Computed values

crystal  space group  method  formation energy [eV/atom]  experiment
LiCoMnO4  Imma  r²SCAN+U  -1.8  -
olivine CoPO4  -  r2SCAN  -1.9  -
Tl2CuAuS2  C2/m  r²SCAN+rVV10  -0.3  -
LiIrO3  C2/m  r2SCAN  -1.2  -
LuGaO2  P63mc  r2SCAN  -2.4  -
ilmenite-type NaNbO3  -  r2SCAN  -2.7  NaNbO3 (Pbcm): formation enthalpy = -1315.9 kJ/mol (298 K)
Y4Pd3  I-43d  r2SCAN  -0.7  -
Sr2NiRuO6  P4/mbm  r2SCAN  -2.0  -